PW91 gives Li$_{3}$Ag (space group Fm$\bar{3}$m) a lowest zone-center optical phonon frequency (negative if imaginary) of 159.1 cm^-1.

GGA-PBE predicts that wurtzite ZnS (space group P6$_{3}$mc) (+2.4% (0001) biaxial strain) has a lowest zone-center optical phonon frequency (negative if imaginary) of 69.89 cm^-1 and a direction-averaged optical dielectric constant of 5.878. As measured, unstrained ZnS (cubic, F-43m) has an electronic permittivity of 5.13.

GGA-PBEsol predicts that Li2H6SeSO10 (space group #1) has a lowest zone-center optical phonon frequency (negative if imaginary) of 55.80 cm^-1, a direction-averaged optical dielectric constant of 2.501 and an orientationally averaged refractive index in the long-wavelength limit of 1.581.

r²SCAN+D3(BJ) gives moschelite (HgI) a lowest zone-center optical phonon frequency (negative if imaginary) of 30.88 cm^-1.

MACE-MPA-0 (machine-learned potential) gives AuAg$_{2}$Bi (space group P$\bar{6}$m2) a lowest zone-center optical phonon frequency (negative if imaginary) of 27.70 cm^-1.

rigid-ion Morse (force field) predicts that Mg$_{2}$SnGeO$_{6}$ (space group R3) has a lowest zone-center optical phonon frequency (negative if imaginary) of 189.4 cm^-1.

WC predicts that LiCuAl$_{2}$ (space group Fm$\bar{3}$m) has a lowest zone-center optical phonon frequency (negative if imaginary) of 181.8 cm^-1.

PET-OMAD-S (machine-learned potential) gives ScPb2AsS6 (space group Fm-3m) a lowest zone-center optical phonon frequency (negative if imaginary) of -156.8 cm^-1.